Computed values

Q: What does HISS give for Fe5Ni [P4/mmm] (uniaxial strain ε = +1.5% along [001]) (remark: not the ground state; doubtful: the cells may be in different spin or electronic states, so their differences needn't come from the stated change)?
A: The volume per atom is 12.7 Å³ per atom.